PbSbAsO₆ (space group P312) by DFT (r2SCAN) (remark: doubtful: it includes the strain energy of another functional's geometry) => formation energy referenced to the P3̄1m phases of PbSb₂O₆ and PbAs₂O₆ 14.15 meV atom⁻¹